formula & functional & remark & result \\
\hline
Au/Au(1 ML)/W(110) with the overlayer pseudomorphic, single adatom & RPBE & not checked against measurements; the added element's arrangement is assumed & hopping diffusion barrier in the easiest direction 0.211 eV; barrier for exchange with a surface atom 0.467 eV \\
a single Ir adatom on bare TiN(100) & RPBE & the same calculation in r2SCAN+rVV10 missed its lab check on barriers; the program warned about an electronic state & hopping diffusion barrier in the easiest direction 0.441 eV \\
single Ru adatom on the Ru_0.75Ge_0.25 surface alloy on Ru(0001) (alloyed in the top layer only) & r2SCAN+rVV10 & not checked against measurements; the slab's magnetism may be an artefact; the added element's arrangement is assumed & hopping diffusion barrier in the easiest direction 0.456 eV; barrier for exchange with a surface atom 0.826 eV \\
Zr monomer on Co(0001) & RPBE & the same calculation in r2SCAN+rVV10 missed its lab check on barriers & hopping diffusion barrier in the easiest direction 0.190 eV \\
a single Zn adatom on one layer of pseudomorphic Zn on Cu(111) & PBEsol & not checked against measurements; the added element's arrangement is assumed & hopping diffusion barrier in the easiest direction 0.024 eV \\
lone ruthenium adatom on a pseudomorphic Rh monolayer film on Ir(111) & RPBE & not checked against measurements; the added element's arrangement is assumed & hopping diffusion barrier in the easiest direction 0.199 eV \\
lone cobalt adatom on a pseudomorphic W monolayer film on Mo(110) & RPBE & not checked against measurements; functionals disagree on its spin; the added element's arrangement is assumed & hopping diffusion barrier in the easiest direction 0.555 eV \\
a single W adatom on monolayer MoS2 & rev-vdW-DF2 & the same calculation in r2SCAN+rVV10 missed its lab check on barriers; the adatom is metastable, as it's lower once it enters or rearranges the surface; it may sink or react before it hops; assumes that the spin changes freely along the path & hopping diffusion barrier in the easiest direction 0.779 eV \\
Ru monomer on Rh(110) & RPBE & the same calculation in r2SCAN+rVV10 missed its lab check on barriers; functionals disagree on its spin & hopping diffusion barrier in the easiest direction 0.505 eV; hopping diffusion barrier in the second easiest direction 1.410 eV; barrier for exchange with a surface atom 0.644 eV \\
a single O adatom on Al(111) & r2SCAN+rVV10 & this method missed its lab check on barriers & hopping diffusion barrier in the easiest direction 0.890 eV \\
single Mo adatom on the Mo/Ta(110) surface alloy with 25% Mo in the top layer & PBEsol & not checked against measurements; the added element's arrangement is assumed & hopping diffusion barrier in the easiest direction 1.123 eV \\
Cu monomer on Pd(111) & RPBE & the same calculation in r2SCAN+rVV10 missed its lab check on barriers; the slab's magnetism may be an artefact & hopping diffusion barrier in the easiest direction 0.107 eV \\
W monomer on bare InP(110) & HSE06//r2SCAN+rVV10 & the same calculation in r2SCAN+rVV10 missed its lab check on barriers; the adatom is metastable, as it's lower once it enters or rearranges the surface; it may sink or react before it hops; it lies within the top layers, so is no ordinary adatom; the program warned about an electronic state; assumes that the spin changes freely along the path & hopping diffusion barrier in the easiest direction 0.871 eV \\
isolated C adatom on clean Ta-terminated θ-TaN(0001) & r2SCAN+rVV10 & this method missed its lab check on barriers; the slab's magnetism may be an artefact & hopping diffusion barrier in the easiest direction 0.471 eV \\